Computed values

Li4S8UY3 [R-3m] by r²SCAN => magnitude of ms(U) with SOC 2.31 μB, total spin magnetic moment with spin-orbit coupling 2.89 μB per formula unit